Calculated properties

GGA-PBEsol predicts that KNa₂P (space group #160) has a G_VRH of 9.45 GPa, a VRH-averaged elastic modulus E of 23.55 GPa, an elastic constant C11 of 45.52 GPa, an elastic constant C12 of 16.11 GPa, an elastic constant C13 of 2.47 GPa and an elastic constant C33 of 21.18 GPa.
SevenNet-l3i5 (machine-learned potential) gives CaAuAs (space group P63mc) a G_VRH of 19.23 GPa, a VRH-averaged elastic modulus E of 51.26 GPa, an elastic constant C11 of 116.5 GPa, an elastic constant C12 of 81.25 GPa, an elastic constant C13 of 23.87 GPa and an elastic constant C33 of 48.37 GPa.
PET-OMat-S (machine-learned potential) predicts that InGa2AlSb4 (space group I-4) has a G_VRH of 25.20 GPa, a VRH-averaged elastic modulus E of 63.55 GPa, an elastic constant C11 of 67.64 GPa, an elastic constant C12 of 32.82 GPa, an elastic constant C13 of 32.82 GPa and an elastic constant C33 of 66.69 GPa.
PET-MAD-S 1.6 (machine-learned potential) gives Mg6SiAl (space group P4/mmm) a G_VRH of 31.06 GPa, a VRH-averaged elastic modulus E of 76.92 GPa, an elastic constant C11 of 81.75 GPa, an elastic constant C12 of 35.05 GPa, an elastic constant C13 of 29.48 GPa and an elastic constant C33 of 89.31 GPa.